When a substitutional Sb impurity at the N site (Sb_N) in β-trisilicon tetranitride (space group P6_3/m) (defect charge -1, S = 1/2, N position (3 × Si, d_avg = 1.74 Å), ~Cs point symmetry) is calculated with DD-PBE0 on HSE06 geometries (remark: this charge is never the stable one), the spin population summed over all N atoms is 0.37 electrons, the spin population summed over all Sb atoms is 0.01 electrons and the spin population summed over all Si atoms is 0.62 electrons.
When the O–vacancy complex (O_N–V_N) in sinoite (disilicon dinitride oxide) (charge state -1, total spin 1/2, approximate point group C1) is calculated with DD-PBE0 on HSE06 geometries, the spin population summed over all N atoms is 0.20 electrons, the spin population summed over all O atoms is 0.11 electrons and the spin population summed over all Si atoms is 0.69 electrons.